{"compound": "RuPtNi₂(110)", "space_group": "P4/mmm", "system": "11.2 Å thick layer", "method": "PET-OMat-S (machine-learned potential)", "surface energy [J/m2]": 2.33}
{"compound": "SrAg₂GeS₄", "space_group": "I222", "method": "hybrid DFT (HSE06)", "calculated band gap [eV]": 1.47, "measured": "SrAg2GeS4 (tetragonal): band gap = 1.73 eV"}
{"compound": "AgTl₂I₃", "space_group": "R3̄", "system": "Br_I (1-fold site), 1 out of 18", "method": "hybrid DFT (HSE06)", "substitution energy [eV]": -0.24}
{"compound": "ordered Hg₀.₅Zn₀.₅Se(010)", "space_group": "Cm", "system": "10.3 Å thick layer", "method": "r2SCAN+rVV10", "remark": "doubtful: it includes the strain energy of another functional's geometry", "surface energy [J/m2]": 0.40}